{"formula": "C solute at the Σ5(310)[001] STGB in fcc Ir", "case": "interstitial site of lowest energy, 1 impurity atom per 0.94 nm²", "xc": "r2SCAN", "remark": "this method missed its lab check", "E_seg relative to an interstitial site in bulk Ir (negative if bound) [eV]": -1.92}